- klockmannite CuSe in P63/mmc, started as P63/mmc: PBE+D3(BJ) a 3.977 Å, c lattice constant 17.21 Å, crystal density 6.023 g/cm3, mean NN distance 2.357 Å, smallest separation between any copper atom and another atom 2.296 Å [experiment: a = 3.938, c = 17.25 Å (klockmannite), density 6.122 g/cm³ (klockmannite, 298 K, X-ray density)]
- PtTiSi2 in P21/m: DFT (PBE) mean density of states in a window of roughly ±0.2 eV centred on E_F 0.375 states/eV per atom
- AuO2 in Fd-3m: MACE-MPA-0 (machine-learned potential) heat of formation 0.09 eV/atom
- Fe3MnB4 in Pm, biaxial ε_∥ = +2%, (001) plane: DFT-LDA net magnetic moment μ 0.63 μ_B/atom